First-principles data

CdxZn1−xTe (x = 0.371) (F-43m, no. 216), disordered solid solution
functional: r²SCAN+rVV10
cell volume per atom: 30 Å3/atom